## Ir(111) (clean surface), surface Ir atom (bonded to 9 Ir, and to C of the adsorbate; 0.1 Å above the adsorbate-free surface's top heavy atom) beside the adsorbed product of the step SiMe3* → SiMe2* + Me* (earlier: SiMe3(NMe2) dissociates at its bond to NMe2), surface concentration Γ = 0.98 nm⁻²
PBEsol ΔSCF on r2SCAN+rVV10 geometries results
remark: its lab check passed, but had no case like this; the product may have lower forms
binding energy Eb of the iridium 4f7/2 level with respect to the Fermi energy after calibration to one experimental line: 60.51 eV
Ir 4f7/2 chemical shift referenced to the substrate's own Ir 4f7/2 line: -0.29 eV